compound, case, functional, remark, net charge on C from ground-state IAO population analysis [e]
SiO2 on the (0001) and (000-1) surfaces of 4H-SiC, C atom (bonded to 4 Si at 1.86 to 1.92 Å; 3.1 Å from the defect's centre; 6.4 Å into the 4H-SiC from the interface at the Si face (0001) of 4H-SiC) at Si on C's site (charge +1; spin moment 1 μB; 6.4 Å into the 4H-SiC from the interface at the Si face (0001) of 4H-SiC) in a stack, HSE06, one small model of the interface; not converged with the cell's size, -1.01